Calculated properties

H₃O⁺-mediated Si–O bond hydrolysis in Si(OSiH₃)F₂–OSiH₃ (SiO₂ cluster model) in aqueous solution, 1 further explicit water, etchant at 1 mol/L, associative path; r2SCAN-D4/SMD//B3LYP-D4 (remark: this method missed its lab check; in ωB97M-V/SMD it lies below a neighboring minimum, so is no barrier from that side; with so few waters the separated reactants lie too high, so the etchant seems too reactive); activation free energy from the separated reactants to the first transition state (Si–O bond formation) at 25 °C 89.9 kJ mol⁻¹
α-Al₂O₃ (R3̄c, No. 167), (Va(Al) + C(Al)) complex, charge +2, spin 2, about C1 symmetry, nucleus: Al with 6 O at 1.83 to 2.01 Å, 1.86 Å from the atom with the most spin; r2SCAN on HSE06 geometries (remark: the ground state is unsure; the isotropic part lacks core polarization); isotropic component of the aluminum-27 hyperfine interaction -6.43 MHz; b(²⁷Al) = (A∥ − A_iso)/2 0.26 MHz
am-In₂O₃, O atom (bonded to 4 In at 2.13 to 2.27 Å), defect-free, quenched sample 5; HSE06 on r2SCAN geometries (remark: such values missed their lab check; a learned potential made the glass); ¹⁷O quadrupolar coupling constant C_Q 1.74 MHz
HfS2 (P-3m1) with P on 2.08% of the S sites (6.2×10²⁰ cm⁻³), bulk layered crystal, periodic array of neutral dopants, at the undoped r2SCAN+rVV10 lattice, no spin-orbit coupling; TASK on r2SCAN+rVV10 geometries (remark: not checked against measurements; the valence band edge is ill-defined); shift of the lowest minority-spin VBM-derived level upon doping -0.185 eV; spectral weight of the lowest-energy component of the split valence band maximum in the minority-spin channel 30 %; shift due to doping of the second-lowest minority-spin level arising from the splitting of the valence band maximum (VBM) -0.001 eV; host VBM character of the second-lowest VBM-derived minority-spin level 43 %; shift on doping of the third-lowest level into which the valence band edge splits, minority spin 0.660 eV; minority-spin spectral-weight fraction of the third-lowest VBM-derived level 23 %
perovskite SrTiO3 with 6 Pb for Sr in 8 formula units, one quasi-random cell, stress-free, space group P4mm, pseudocubic axes a ≤ b ≤ c; DFT (LDA) (remark: not checked against measurements; the cell is polar, so this may be a frozen ferroelectric's response; omits the quantum motion that keeps real SrTiO3 non-polar; includes local shifts around the defects); P_ionic from formal oxidation states 40.6 μC cm⁻²
amorphous indium gallium zinc oxide with an atomic ratio of In:Ga:Zn = 1:4:1, In atom (neighbours O at 2.00, 2.05, 2.12, 2.13 and 2.56 Å; nearest metal Ga at 3.17 Å; 4.63 Å from the defect) at an O vacancy (charge +1; the missing O was bonded to 3 Ga; nearest metals Ga at 1.8 Å, Ga at 2.1 Å, Ga at 3.0 Å, Zn at 3.1 Å and Ga at 3.5 Å); DFT-r2SCAN (remark: a learned potential made the glass; this form is never the stable one in HSE06); l = 0 component of the spin population in the atom's PAW augmentation sphere 0.007 electrons; p component of the local spin magnetization in the PAW sphere 0.002 electrons; local d spin magnetization in the PAW sphere 0.000 electrons
intermediate of the gas-phase ligand exchange Rh(EtCp)(cod) + AlH3 → RhH(cod) + AlH2(EtCp), singlet, with both the old and the new bonds; cod: 1,5-cyclooctadiene; PW6B95-D3(BJ)//ωB97X-D3(BJ) (remark: not checked against measurements); H − H(separated reactants) at 298 K -61.6 kJ mol⁻¹
Mg-doped InSb (F-43m, 4.5×10²⁰ cm⁻³, 3.12% of In sites substituted), periodic array of neutral dopants, at the undoped r2SCAN+rVV10 lattice, no spin-orbit coupling; DFT-r2SCAN (remark: the same calculation in HSE06 missed its lab check); theoretical doping-induced band gap change between the host-like band edges 0.064 eV
amorphous indium gallium zinc oxide with an atomic ratio of In:Ga:Zn = 2:1:2, In atom (neighbours O at 2.16, 2.22, 2.27 and 2.30 Å; nearest metal In at 3.10 Å; 3.08 Å from the defect) with the most spin in its sphere at an O vacancy holding one H (charge 0; as H on metal; the missing O was bonded to 1 In and 3 Zn; nearest metals Zn at 1.8 Å, Zn at 2.3 Å, Zn at 2.3 Å, In at 3.1 Å and Zn at 3.6 Å); HSE06 on r2SCAN geometries (remark: not checked against measurements; a learned potential made the glass; this method's Ga and In couplings were 30 to 70% too small in two measured radicals; the isotropic part lacks core polarization; this form is never the stable one in HSE06); isotropic ¹¹⁵In HFCC 5825 MHz; ¹¹⁵In A-tensor principal value (smallest by absolute value) 5730 MHz; intermediate-magnitude principal value of the ¹¹⁵In hyperfine tensor 5738 MHz; ¹¹⁵In A-tensor principal value (largest by absolute value) 6006 MHz
Si(100)-2×1 saturated with one OH and one H per dimer (OH groups aligned on one side of the row), band of the bend of OH bonded to Si (mixed with the Si-O stretch of OH bonded to Si; motion of the slab's own bonds; one mode per cell) at the reacting site after the step O-H* + O-MoO2Cl* → (O)2MoO2* + HCl (earlier: MoO2Cl2 binds at O-H and loses Cl as HCl), 1.2 nm² cell; r2SCAN+rVV10 (remark: the product may have lower forms); harm. freq. 883 1/cm; harmonic vibrational frequency upon H-to-D isotopic substitution 647 1/cm
amorphous HfO2 with 6.7 OH per nm², surface O atom (bonded to H and Hf, and to Hf of the adsorbate; accepting an H bond from O; 1.7 Å below the adsorbate-free surface's top heavy atom) beside the adsorbed product of the step O-Hf(C5H5)(NMe2)2* + H2O → O-Hf(C5H5)(NMe2)(OH)* + HNMe2 (earlier: HfCp(NMe2)3 binds at O-H and loses NMe2 as HNMe2), coverage 0.84 per nm²; r2SCAN ΔSCF on r2SCAN+rVV10 geometries (remark: its lab check passed, but had no case like this; one small patch, and a learned potential made the glass; the product may have lower forms); O 1s BE (vs. E_vac of the adsorbate-free surface, one-point calibration to experiment) 535.83 eV; O 1s core-level shift with respect to the substrate line 1.49 eV; initial-state contribution to the O 1s core-level shift relative to the substrate peak 0.62 eV; relaxation contribution to the O 1s chemical shift with respect to the substrate peak 0.87 eV
a-Al₂O₃ on a-InGaZnO₄, O atom (bonded to 3 Al at 1.80 to 1.90 Å; 2.8 Å from the defect's centre; 1.0 Å into the amorphous Al2O3 from the interface) at an O vacancy with added F (charge +1; 0.9 Å into the amorphous Al2O3 from the interface) in a stack; DFT-HSE06 (remark: one small model of the interface; includes a wider rearrangement of the stack; atoms move off their sites); oxygen partial atomic charge (IAO scheme, ground state) -0.88 e